DFT results

Formula, Symmetry, Functional, Result
BeCd₄S₅ (beryllium cadmium sulfide), I4̄, SevenNet-0 (machine-learned potential), shear modulus (VRH average) 19.60 GPa; VRH Young's modulus 52.70 GPa; elastic stiffness c11 78.18 GPa; elastic stiffness c12 42.92 GPa; elastic stiffness c13 48.35 GPa; elastic stiffness c33 73.29 GPa
ZrNiBi, F-43m, MACE-MPA-0 (machine-learned potential), shear modulus (VRH average) 48.73 GPa; VRH Young's modulus 128.4 GPa; elastic stiffness c11 205.8 GPa; elastic stiffness c12 73.11 GPa; elastic stiffness c44 39.58 GPa; Poisson's ratio (Voigt–Reuss–Hill average) 0.318
ordered GaP₀.₂Sb₀.₈, Imm2, PBEsol, shear modulus (VRH average) 33.83 GPa; VRH Young's modulus 84.47 GPa; Poisson's ratio (Voigt–Reuss–Hill average) 0.248; Vickers hardness (empirical model) 5.108 GPa; aggregate compressional wave velocity V_P 4.326 km/s; polycrystalline transverse sound velocity 2.502 km/s
SrThCl6, R-3, PBEsol, shear modulus (VRH average) 5.76 GPa; VRH Young's modulus 14.36 GPa; elastic stiffness c11 15.19 GPa; elastic stiffness c12 3.32 GPa; elastic stiffness c13 7.93 GPa
V-Ru compound V₃Ru₅, Pbam, MACE-MPA-0 (machine-learned potential), shear modulus (VRH average) 102.4 GPa; VRH Young's modulus 271.2 GPa; Poisson's ratio (Voigt–Reuss–Hill average) 0.324; aggregate compressional wave velocity V_P 6.298 km/s; polycrystalline transverse sound velocity 3.211 km/s; Debye temperature Θ_D from the average sound velocity 447.0 K
Cs₄Pb₃GeSb₄, Cm, PET-MAD-S 1.6+D3(BJ) (machine-learned potential), "shear modulus (VRH average) 12.70 GPa; VRH Young's modulus 31.77 GPa; Γ-point frequency of the computational cell's topmost phonon branch 171.4 cm⁻¹; E_mix (ref. CsGeSb and CsPbSb, both P63mc) 13.75 meV atom⁻¹; Poisson's ratio (Voigt–Reuss–Hill average) 0.251; aggregate compressional wave velocity V_P 2.569 km/s"
CaAuSb (calcium gold antimonide), P6₃mc, PET-MAD-S 1.6 (machine-learned potential), shear modulus (VRH average) 27.67 GPa; VRH Young's modulus 69.75 GPa; elastic stiffness c11 124.9 GPa; elastic stiffness c12 66.69 GPa; elastic stiffness c13 24.23 GPa; elastic stiffness c33 42.81 GPa
Y2Pt3Al, P63/mmc, PET-OMAD-S (machine-learned potential), shear modulus (VRH average) 59.47 GPa; VRH Young's modulus 155.9 GPa; elastic stiffness c11 239.3 GPa; elastic stiffness c12 80.48 GPa; elastic stiffness c13 89.37 GPa; elastic stiffness c33 239.8 GPa
FeSeS, P2₁/c, PET-OMat-S (machine-learned potential), shear modulus (VRH average) 104.2 GPa; VRH Young's modulus 248.2 GPa; Poisson's ratio (Voigt–Reuss–Hill average) 0.191; aggregate compressional wave velocity V_P 6.671 km/s; polycrystalline transverse sound velocity 4.123 km/s; Debye temperature Θ_D from the average sound velocity 548.1 K
Fe-Co-Pt compound Fe₂Co₃Pt₄, C2/m, PET-OMat-S (machine-learned potential), shear modulus (VRH average) 123.8 GPa; VRH Young's modulus 301.6 GPa; Poisson's ratio (Voigt–Reuss–Hill average) 0.218
W2S3Se, P2/m, r2SCAN+D3(BJ), shear modulus (VRH average) 42.91 GPa; VRH Young's modulus 104.0 GPa; Poisson's ratio (Voigt–Reuss–Hill average) 0.212
ordered Ta₀.₅Nb₀.₅P₂, P1, PBEsol, shear modulus (VRH average) 115.0 GPa; VRH Young's modulus 282.0 GPa; Poisson's ratio (Voigt–Reuss–Hill average) 0.226; aggregate compressional wave velocity V_P 6.782 km/s; polycrystalline transverse sound velocity 4.036 km/s; Debye temperature Θ_D from the average sound velocity 532.6 K
CaRhSb₂ (calcium rhodium antimonide), P4/nmm, PBEsol, shear modulus (VRH average) 33.84 GPa; VRH Young's modulus 84.89 GPa; elastic stiffness c11 109.9 GPa; elastic stiffness c12 47.88 GPa; elastic stiffness c13 34.47 GPa; elastic stiffness c33 77.03 GPa
ordered ScSe₀.₅S₀.₅, R3m, PET-OMat-S (machine-learned potential), shear modulus (VRH average) 53.65 GPa; VRH Young's modulus 133.9 GPa; elastic stiffness c11 146.5 GPa; elastic stiffness c12 48.00 GPa; elastic stiffness c13 60.24 GPa; elastic stiffness c33 169.7 GPa
Ba₃MgZn₅Sb₆ (barium magnesium zinc antimonide), P31m, PET-OMat-S (machine-learned potential), "shear modulus (VRH average) 16.91 GPa; VRH Young's modulus 44.31 GPa; Γ-point frequency of the computational cell's topmost phonon branch 229.1 cm⁻¹; E_mix (ref. BaZn₂Sb₂ and BaMg₂Sb₂, both P3̄m1) 2.615 meV atom⁻¹; Poisson's ratio (Voigt–Reuss–Hill average) 0.310; aggregate compressional wave velocity V_P 3.364 km/s"
KHBr2, I4/mcm, vdW-DF3-opt2, shear modulus (VRH average) 8.50 GPa; VRH Young's modulus 21.63 GPa; elastic stiffness c11 32.03 GPa; elastic stiffness c12 16.08 GPa; elastic stiffness c13 8.73 GPa; elastic stiffness c33 19.49 GPa
BeZn₃Se₂S₂, Cmm2, PET-MAD-S 1.6 (machine-learned potential), "shear modulus (VRH average) 38.41 GPa; VRH Young's modulus 97.70 GPa; Γ-point frequency of the computational cell's topmost phonon branch 493.3 cm⁻¹; E_mix (ref. BeZn₃Se₄ and BeZn₃S₄, both P4̄3m) 11.88 meV atom⁻¹; Poisson's ratio (Voigt–Reuss–Hill average) 0.272; aggregate compressional wave velocity V_P 5.213 km/s"
Ru-Ir-Co compound RuIr₃Co, C2/m, SevenNet-0 (machine-learned potential), shear modulus (VRH average) 69.79 GPa; VRH Young's modulus 195.4 GPa; Poisson's ratio (Voigt–Reuss–Hill average) 0.400; aggregate compressional wave velocity V_P 4.840 km/s; polycrystalline transverse sound velocity 1.978 km/s; Debye temperature Θ_D from the average sound velocity 278.5 K
zirconium germanate (ZrGeO₄), P4/nbm, HISS, shear modulus (VRH average) 105.4 GPa; VRH Young's modulus 278.4 GPa; Γ-point frequency of the computational cell's topmost phonon branch 843.1 cm⁻¹; Poisson's ratio (Voigt–Reuss–Hill average) 0.321; aggregate compressional wave velocity V_P 8.014 km/s; polycrystalline transverse sound velocity 4.115 km/s
ordered GaSe₀.₇₅S₀.₂₅, Cm, rVV10, "shear modulus (VRH average) 18.46 GPa; VRH Young's modulus 46.46 GPa; E_mix (ref. GaSe and GaS, both R3m) 5.392 meV atom⁻¹; Poisson's ratio (Voigt–Reuss–Hill average) 0.258"
Ga4AlAs3Sb2, R3m, PBEsol, shear modulus (VRH average) 33.78 GPa; VRH Young's modulus 85.37 GPa; elastic stiffness c11 108.2 GPa; elastic stiffness c12 38.89 GPa; elastic stiffness c13 31.31 GPa; elastic stiffness c33 122.0 GPa
chalcopyrite silver aluminum sulfide, -, PBEsol, shear modulus (VRH average) 21.12 GPa; VRH Young's modulus 57.90 GPa; elastic stiffness c11 95.55 GPa; elastic stiffness c12 66.20 GPa; elastic stiffness c13 65.16 GPa; elastic stiffness c33 88.67 GPa
NiRu₃Co₄Si₃Ge, Pm, PET-OMat-S (machine-learned potential), shear modulus (VRH average) 79.25 GPa; VRH Young's modulus 211.1 GPa; Γ-point frequency of the computational cell's topmost phonon branch 396.2 cm⁻¹; Poisson's ratio (Voigt–Reuss–Hill average) 0.332; aggregate compressional wave velocity V_P 5.996 km/s; polycrystalline transverse sound velocity 3.007 km/s
vacancy-ordered double perovskite rubidium hexabromotitanate(IV), -, PBEsol, shear modulus (VRH average) 6.81 GPa; VRH Young's modulus 17.50 GPa; elastic stiffness c11 19.41 GPa; elastic stiffness c12 10.55 GPa; elastic stiffness c44 9.10 GPa; Poisson's ratio (Voigt–Reuss–Hill average) 0.284